First-principles data

DFT (PBEsol) run on alpha-cristobalite SiO2 (101) surface carrying 4.9 × 10¹⁴ single silanols/cm², band of the symmetric C-H stretch of CH3 bonded to N (6 modes per cell) at the reacting site after the step Mg-O-H* + Hf(NMe2)4 → Mg-O-Hf(NMe2)3* + HNMe2 (earlier: MgCp2 binds at O-H and loses Cp as CpH, then H2O replaces the grafted group's Cp with OH, releasing CpH), lateral cell size 1.6 nm² (remark: such values missed their lab check in r2SCAN+rVV10; the product may have lower forms) finished: intensity-weighted average harmonic wavenumber = 2871 cm^-1